Crystal & Space group & Theory & Result \\
\hline
AuCrS2 & R-3m & r2SCAN+rVV10 & density-of-states mass of the electrons 2.08 mₑ; electron mass in the lightest direction 0.53 mₑ; electron mass in the heaviest direction 0.72 mₑ; electrons' distance to the next band at their edge 0.80 eV; density-of-states mass of the holes 1.10 mₑ; hole mass in the lightest direction 0.49 mₑ \\
Hf$_{4}$Nb$_{5}$H$_{7}$ & No. 107 & DFT-r2SCAN & volume 12.0 Å³/atom \\
Te6O11Cl2 & P21 & r2SCAN+D4 & lowest optical vibration at Γ 29 cm⁻¹; highest vibration at Γ, with the longitudinal shift 817 cm⁻¹; least principal static permittivity 13.00 \\
Tl$_{2}$CdSiTe$_{4}$ & No. 121 & r2SCAN+rVV10 & volume 31.5 Å³/atom \\
CsCd$_{4}$As$_{2}$I$_{3}$ & No. 131 & DFT-HSE06 & calculated band gap 1.74 eV \\
K2GeO3 & Cmc21 & PBEsol, for one domain at 0 K & size of the longitudinal piezoelectric coefficient d along c 5.2 pC/N \\
Pb$_{5}$Bi$_{2}$O$_{4}$F$_{8}$ & No. 139 & r2SCAN+rVV10 & static dielectric constant 37.5 \\
Heusler ScPd$_{2}$In & No. 225 & isotropic Eliashberg theory in PBEsol & superconducting temperature by isotropic Eliashberg theory 0.4 K \\